{"formula": "amorphous oxide with a metal composition of In:Ga:Zn = 1:4:1", "case": "Ga atom (bonded to 4 O; 3.42 Å from the defect) at an O vacancy (charge +2; the missing O was bonded to 3 Ga; nearest metals Ga at 1.6 Å, Ga at 2.3 Å, Ga at 3.0 Å, Ga at 3.2 Å and Ga at 3.3 Å)", "xc": "HSE06 on r2SCAN geometries", "remark": "such values missed their lab check; a learned potential made the glass; includes a lasting rearrangement of the glass", "quadrupole coupling C_Q of ⁷¹Ga [MHz]": 22.3}